Calculated properties

La₄Ti₂Zn₂Bi₃AsO₄ (Fmm2, No. 42) was studied in r²SCAN+D3(BJ), where its density of states within about 0.4 eV of the Fermi level equals 0.532 states/eV per atom.
ZrTeSe (Cm, No. 8) was studied in vdW-DF3-opt2, where its density of states within about 0.4 eV of the Fermi level equals 0.344 states/eV per atom and its energy of mixing from ZrTe2 and ZrSe2 in the C2/m structure equals 29.28 meV/atom.
Within vdW-DF-cx, Cu2InSn (Pmc21) is found to have a density of states within about 0.4 eV of the Fermi level of 0.336 states/eV per atom.
Within PBEsol, S substituting for Se (next to 3 Cu and 1 Ge) in orthorhombic Cu2GeSe3 (Imm2) (1 in 15) (remark: doubtful: it relaxed to a cell whose proportions differ from the given one's by over 8%) is found to have a density of states within about 0.4 eV of the Fermi level of 0.190 states/eV per atom.
Scandium replacing hafnium (Sc_Hf) in Hf₂MnCo₃ (P6₃/mmc, No. 194) (site fraction 1/12) was studied in r2SCAN (remark: not the ground state), where its density of states within about 0.4 eV of the Fermi level equals 0.873 states/eV per atom, its spin polarisation near the Fermi level equals -28.16 % and its largest spin moment on one atom equals 2.934 μB.
Within HSE06, W₂NiIr₃Co₂ (Pm, No. 6) (remark: doubtful: the cells may be in different spin or electronic states, so their differences needn't come from the stated change) is found to have a density of states within about 0.4 eV of the Fermi level of 0.447 states/eV per atom and an energy of mixing from WIr2Co and WNi2Co in the Ama2 structure of 167.8 meV/atom.
Within r2SCAN, aluminum replacing iron (Al_Fe) in FeIr₅ (P4/mmm, No. 123) (site fraction 1/8) is found to have a density of states within about 0.4 eV of the Fermi level of 0.829 states/eV per atom, a spin polarisation near the Fermi level of -0.25 %, a net spin moment of the cell of 3.673 μB and a largest spin moment on one atom of 3.073 μB.
Oxygen replacing boron (O_B) in AlB2-type ScB₂ (P6/mmm, No. 191) (site fraction 1/16) was studied in r²SCAN+D3(BJ)-ATM, where its density of states within about 0.4 eV of the Fermi level equals 0.247 states/eV per atom.
P substituting for As in VPd5As (P4/mmm) (1 in 4) was studied in HSE06 (remark: doubtful: the cells may be in different spin or electronic states, so their differences needn't come from the stated change), where its density of states within about 0.4 eV of the Fermi level equals 0.272 states/eV per atom, its spin polarisation near the Fermi level equals 40.04 %, its net spin moment of the cell equals 8.841 μB and its largest spin moment on one atom equals 2.196 μB.
Within PBEsol, a neutral Ta-on-Ti antisite in TiTaB3 (Cmcm) (50-atom cell) is found to have a density of states within about 0.4 eV of the Fermi level of 0.195 states/eV per atom.
Within optB86b-vdW, a neutral vacant lanthanum site (Va_La) (site 1 of 2) in La₆Rh₂CoAu (R3, No. 146) (supercell size: 30 atoms) is found to have a density of states within about 0.4 eV of the Fermi level of 0.836 states/eV per atom.
Nb10CuRh (C2/m) was studied in LDA, where its density of states within about 0.4 eV of the Fermi level equals 0.978 states/eV per atom.
Within r²SCAN+D3(BJ)-ATM, a neutral Ge-on-Pt antisite in Ca2Pt2Ge (Fdd2) (30-atom cell) is found to have a density of states within about 0.4 eV of the Fermi level of 0.357 states/eV per atom.
Neutral antisite palladium on the lanthanum sublattice (Pd_La) in LaPdMnGe₂ (I-4m2, No. 119) (supercell size: 25 atoms) was studied in PBEsol, where its density of states within about 0.4 eV of the Fermi level equals 0.611 states/eV per atom, its spin polarisation near the Fermi level equals 1.31 %, its net spin moment of the cell equals 16.78 μB and its largest spin moment on one atom equals 3.298 μB.
Sulfur replacing nitrogen (S_N) (next to 6 Ti) in Ti₂V₂AlN₃ (P6₃/mmc, No. 194) (5.56% S-doped) was studied in PBEsol, where its density of states within about 0.4 eV of the Fermi level equals 0.538 states/eV per atom.
ScFeCo2C (P4/mmm) was studied in OFR2, where its density of states within about 0.4 eV of the Fermi level equals 0.525 states/eV per atom, its spin polarisation near the Fermi level equals -17.36 % and its largest spin moment on one atom equals 0.681 μB.
Within PBEsol, calcium replacing lanthanum (Ca_La) (next to 6 La and 6 Sc) in La₂Sc (R32, No. 155) (site fraction 1/16) is found to have a density of states within about 0.4 eV of the Fermi level of 1.597 states/eV per atom.
Within PBEsol, sulfur replacing bromine (S_Br) in Cs₂MoBr₆ (Fm-3m, No. 225) (site fraction 1/24) is found to have a density of states within about 0.4 eV of the Fermi level of 0.359 states/eV per atom, a spin polarisation near the Fermi level of 97.96 %, a net spin moment of the cell of 7 μB and a largest spin moment on one atom of 1.547 μB.
IrRu₃O₈ (R-3, No. 148) was studied in r2SCAN (remark: doubtful: the average over energy may be far from the value at the Fermi level itself, and can even change the other way), where its density of states within about 0.4 eV of the Fermi level equals 0.472 states/eV per atom.
Ba3Sr3AgZn2 (P31m) was studied in PBEsol+D3(BJ), where its density of states within about 0.4 eV of the Fermi level equals 1.260 states/eV per atom.
Within r2SCAN, nitrogen replacing carbon (N_C) in MgTi₂C (R-3m, No. 166) (site fraction 1/7) is found to have a density of states within about 0.4 eV of the Fermi level of 0.560 states/eV per atom.
Zinc replacing palladium (Zn_Pd) in Y₂CoPdC (P4/mmm, No. 123) (site fraction 1/6) was studied in r²SCAN+rVV10, where its density of states within about 0.4 eV of the Fermi level equals 0.447 states/eV per atom.
Within LDA, a neutral zinc interstitial (Znᵢ) in Sc₃Co₂Zn₃ (P-62m, No. 189) (supercell size: 24 atoms) is found to have a density of states within about 0.4 eV of the Fermi level of 0.755 states/eV per atom.
Within PBEsol, iron replacing palladium (Fe_Pd) in CsCl-type PdIn (12.5% Fe-doped) is found to have a density of states within about 0.4 eV of the Fermi level of 0.355 states/eV per atom, a spin polarisation near the Fermi level of -5.57 % and a largest spin moment on one atom of 2.096 μB.
Within r2SCAN, neutral antisite nickel on the gold sublattice (Ni_Au) (10-fold site) in BaNi₄Au₈ (I4/mmm, No. 139) (supercell size: 26 atoms) is found to have a density of states within about 0.4 eV of the Fermi level of 0.899 states/eV per atom.
Zr₂CoZn (P4/mmm, No. 123) was studied in r2SCAN, where its density of states within about 0.4 eV of the Fermi level equals 0.633 states/eV per atom and its largest spin moment on one atom equals 1.587 μB.
Within HSE06, titanium replacing aluminum (Ti_Al) (site 1 of 2) in D022 TaAl₃ (3.7% Ti-doped) is found to have a density of states within about 0.4 eV of the Fermi level of 0.166 states/eV per atom.
Within r²SCAN+rVV10, tin replacing bismuth (Sn_Bi) in Y₆CuBi₂ (P31m, No. 157) (site fraction 1/6) is found to have a density of states within about 0.4 eV of the Fermi level of 0.680 states/eV per atom, a spin polarisation near the Fermi level of 11.23 %, a net spin moment of the cell of 15.28 μB and a largest spin moment on one atom of 0.539 μB.
Pd₅Ag₃ (Fmmm, No. 69) was studied in LDA, where its density of states within about 0.4 eV of the Fermi level equals 0.911 states/eV per atom.
Within OFR2, tin replacing germanium (Sn_Ge) (site 2 of 4) in Ta₅V₅Ge₆ (Amm2, No. 38) (site fraction 1/12) is found to have a density of states within about 0.4 eV of the Fermi level of 0.657 states/eV per atom.
Neutral antisite zirconium on the aluminum sublattice (Zr_Al) (site 2 of 3) in Zr₂NiAl₈ (P4/mmm, No. 123) (supercell size: 44 atoms) was studied in TM, where its density of states within about 0.4 eV of the Fermi level equals 0.384 states/eV per atom.
Within rev-vdW-DF2, a neutral vacant platinum site (Va_Pt) in RhPt (I4₁/amd, No. 141) (supercell size: 32 atoms) is found to have a density of states within about 0.4 eV of the Fermi level of 1.575 states/eV per atom.